An Au interstitial defect in MoN [Pnma, orthorhombic] was studied in PBEsol on r²SCAN geometries (remark: not checked against measurements; the perfect host can distort, which makes this less sure; it pushes an atom of N off its site), where its solution energy (against bulk Au) equals 9.08 eV. K on Al's site in Ru2Al3 [I4/mmm] (the lowest of the inequivalent sites) was studied in RPBE on r²SCAN geometries (remark: not checked against measurements), where its solution energy (against bulk K and bulk Al) equals 6.70 eV. Within RPBE on rescaled r²SCAN geometries, an O interstitial defect in ZrB2 [P6/mmm, hexagonal] (ground-state site, O source: H2O, by-product: H2) (remark: not checked against measurements) is found to have a solution energy (without zero-point energy) of 4.15 eV and a solution energy (with zero-point energy from r2SCAN) of 3.98 eV. Within RPBE on r²SCAN geometries, Sn incorporated on the Ir sublattice in IrO2 [P42/mnm, tetragonal] (remark: not checked against measurements) is found to have a solution energy (against bulk Sn and bulk Ir) of -1.96 eV.